Simulation summary

| Crystal | Symmetry | Method | Remark | Result |
|---|---|---|---|---|
| Al3GaN4 | Pm-3m | HSE06 | doubtful: it includes the strain energy of another functional's geometry | ΔH$_{mix}$ relative to AlN (Fm$\bar{3}$m) and GaN (Fm$\bar{3}$m) 29.90 meV per atom |
| zirconium indium nitride Zr$_3$InN | Pmmm | PBEsol | - | longitudinal wave velocity of the polycrystalline aggregate 5.172 km s⁻¹; polycrystalline shear wave velocity 2.674 km s⁻¹; Θ$_D$ (elastic) 338.9 K |